Within a mean-field microkinetic model on RPBE//rev-vdW-DF2 (worse than guessing on published processes), thermal ALD of Ru on Ru(10-15) from Ru(acac)3, then O3, then H2 (doses: 10 Pa for 2 s then 100 Pa for 10 s then 100 Pa for 10 s, with 5 s purges, acac: acetylacetonate) (remark: this model missed its lab check; every site acts as a step edge in the model; the precursor already loosens a ligand as it lands; the model has no sink for the precursor's carbon, so any that stays limits growth; etching; that may be false, as this functional puts deposition too far uphill; etching may be this functional's error) is found to have a net Ru growth per cycle at 300 °C of -170 atoms/nm².